First-principles data

Formula & Symmetry & System & Theory & Result \\
\hline
NbTiN$_{2}$ & P$\bar{6}$m2 & on the lattice of HfTiN2 & GGA-PBEsol & mean distance to the closest neighbouring atom 2.178 angstrom; ⟨d⟩ from the Nb site to its 6 NNs 2.193 angstrom \\
BiAsS$_{3}$ & - & 2D sheet & HSE06@PBE & valence band maximum below the vacuum level 6.17 eV \\